First-principles data

r²SCAN run on ordered AlP₀.₂₅As₀.₇₅ [No. 38], at 2 GPa finished: V/N = 21.7 Å^3/atom
PBEsol run on Co4Ti3Fe [Im-3m] finished: magnetization M = 0.61 μB/atom
RPA@r2SCAN run on Cr₇Ge [No. 200] (remark: doubtful: it includes the strain energy of another functional's geometry) finished: E_form = 0.01 eV per atom
GFN1-xTB (tight binding) run on ordered BeTe₀.₇₅Se₀.₂₅ [No. 38], ε_biax = +2% in the (010) plane finished: lowest optical-branch frequency at the BZ center (negative for an imaginary mode) = 44.28 cm-1
WC run on IrSb [P63/mmc], +3.6% uniaxial strain along [1-100], other dimensions held finished: density of states N(E) averaged over approximately EF ± 0.2 eV = 0.527 states/eV per atom, ⟨vF⟩ = 6.912 10⁵ m/s
SevenNet-l3i5 (machine-learned potential) run on MgYPdRh [No. 216] finished: G_Hill = 21.75 GPa, polycrystalline Young's modulus (Hill) = 60.94 GPa, elastic constant C11 = 122.3 GPa, elastic constant C12 = 92.17 GPa, elastic constant C44 = 27.82 GPa, νH = 0.401
r²SCAN run on Y3AlN [Pm-3m], +1.6% biaxial strain in the (111) plane finished: ρλ along the c-axis = 22.33 10⁻¹⁶ Ω m², strain energy per atom = 7.074 meV per atom, mean in-plane stress σ∥ (positive = tensile) = 3.171 GPa
PBEsol run on Al3Ga2P3Se3 [Pmm2] finished: speed of sound (longitudinal, polycrystalline) = 5.118 km/s, transverse wave speed cT in a polycrystalline solid = 2.890 km/s, Debye characteristic temperature from elastic data = 340.7 K
SOGGA run on BeCd₃Se₄ [No. 160] (remark: doubtful: it includes the strain energy of another functional's geometry) finished: E_form = -0.48 eV per atom
AM05 run on potassium diiodoaurate [No. 194] (remark: doubtful) finished: mh* (harmonic average over directions) = 1.484 m_0
r²SCAN run on CaInVF₆ [No. 149], uniaxially strained by -2.25% along [0001], zero transverse strain finished: lowest optical-branch frequency at the BZ center (negative for an imaginary mode) = 44.18 cm-1
PBEsol run on Al₃P₂Sb [No. 44] finished: bulk modulus B0 = 73 GPa
HSE06 run on Sr₂ScPO₆ [No. 225] finished: calculated minimum vertical band gap = 5.639 eV
rVV10 run on NiGe [P4/nmm], -4.5% biaxial strain in the (110) plane finished: density of states N(E) averaged over approximately EF ± 0.2 eV = 0.394 states/eV per atom, ⟨vF⟩ = 4.883 10⁵ m/s, strain energy per atom = 60.52 meV per atom, mean in-plane stress σ∥ (positive = tensile) = -17.68 GPa
EAM (force field) run on TiNiCuAl [No. 187] finished: V/N = 15.1 Å^3/atom
vdW-DF-C09 run on NaLuPo₂ [No. 166], +0.8% uniaxial deformation along [11-20] finished: calculated minimum vertical band gap = 1.603 eV
PBEsol run on InGa₅NPBi₄ [No. 25] finished: density of states N(E) averaged over approximately EF ± 0.4 eV = 0.153 states/eV per atom, G_Hill = 24.32 GPa, polycrystalline Young's modulus (Hill) = 63.35 GPa, νH = 0.303, speed of sound (longitudinal, polycrystalline) = 3.470 km/s, transverse wave speed cT in a polycrystalline solid = 1.846 km/s
HSE06 run on AgCu₃O₂ [No. 3], in the unit cell of InCu₃O₂ finished: calculated minimum vertical band gap = 1.562 eV
HSE06 run on NiCuIn₄ [No. 123] finished: calculated band-gap energy = 0.00 eV
PBEsol run on Ti₂Au [No. 139] finished: V/N = 16.6 Å^3/atom
r²SCAN run on PTe [I4/mmm] finished: V/N = 25.4 Å^3/atom
AK13 run on KAuO [No. 139] (remark: doubtful) finished: mh* (harmonic average over directions) = 6.413 m_0
HSE06 run on Ba2LaTaS6 [R-3] finished: me* = 0.45 m_0
HSE06 run on stannite-type Cu₂CdGeTe₄, -0.8% uniaxial deformation along [001] finished: V/N = 28.8 Å^3/atom
HSE06 run on IrRh₂Al₃ [No. 123] finished: calculated band-gap energy = 0.00 eV
PBEsol+DMFT run on MnSeF [P3m1], +0.75% shear strain between [11-20] and [1-100] finished: largest local d moment surviving at long times in the paramagnet = 4.513 μ_B, largest instantaneous d-shell magnetic moment = 4.577 μ_B
r²SCAN run on chalcopyrite copper gallium diselenide, ε_biax = +1.5% in the (110) plane finished: strain energy per atom = 4.003 meV per atom, mean in-plane stress σ∥ (positive = tensile) = 1.935 GPa
GW (G0W0@r2SCAN) run on CsRb3Tl2In2Te4 [Pm] finished: calculated band-gap energy = 1.90 eV
LDA run on MgZnO2 [P-3m1] finished: V/N = 9.2 Å^3/atom
DSH run on ScHAt₂ [No. 194], in the unit cell of YHAt₂ finished: calculated minimum vertical band gap = 3.133 eV
AM05 run on Ba₃GaO₅ [No. 140] finished: density of states N(E) averaged over approximately EF ± 0.4 eV = 1.028 states/eV per atom
LDA run on Hf₂GaN [No. 8] finished: density of states N(E) averaged over approximately EF ± 0.4 eV = 0.345 states/eV per atom